First-principles data

Formula, System, Functional, Remark, Result
"amorphous Si2N2O with 1.7 NH2, 3.4 OH and 3.4 NH per nm²", "reaction NH2* + H2O → OH* + NH3 (surface group's replacement), 1.18 nm² cell", r2SCAN+rVV10, one patch of a glass that a learned potential made, H-N distance at the transition state (a bond that the reaction forms) 1.25 Å; Si-O distance at the transition state (a bond that the reaction forms) 2.12 Å; O-H distance at the transition state (a bond that the reaction breaks) 1.27 Å; Si-N distance at the transition state (a bond that the reaction breaks) 1.82 Å; lower bound on the transition state's imaginary frequency 1057 cm-1
"β-Si₃N₄(0001) (NH₂: 6.0/nm², NH: 6.0/nm²)", "reaction N-H* + N-Zr(NMe2)3* → (N)2Zr(NMe2)2* + HNMe2 (later ligand exchange; following N-H* + Zr(NMe2)4 → N-Zr(NMe2)3* + HNMe2; the grafted Zr is bonded to one NH and one NH2 of the surface), 1.50 nm² surface cell", r2SCAN+rVV10, -, H-N distance at the transition state (a bond that the reaction forms) 1.25 Å; Zr-N distance at the transition state (a bond that the reaction forms) 3.15 Å; N-H distance at the transition state (a bond that the reaction breaks) 1.37 Å; Zr-N distance at the transition state (a bond that the reaction breaks) 2.37 Å; lower bound on the transition state's imaginary frequency 945 cm-1
α-cristobalite SiO₂(101) surface with 4.9 single silanol groups/nm², "reaction O-W(NtBu)2(NMe2)* + H2 → O-WH(NtBu)2* + HNMe2 (co-reactant's ligand exchange; following O-H* + W(NtBu)2(NMe2)2 → O-W(NtBu)2(NMe2)* + HNMe2; the grafted W is bonded to one O of the surface), 1.63 nm² surface cell", r2SCAN+rVV10, -, H-N distance at the transition state (a bond that the reaction forms) 1.48 Å; W-H distance at the transition state (a bond that the reaction forms) 1.92 Å; H-H distance at the transition state (a bond that the reaction breaks) 0.94 Å; W-N distance at the transition state (a bond that the reaction breaks) 2.10 Å; lower bound on the transition state's imaginary frequency 1056 cm-1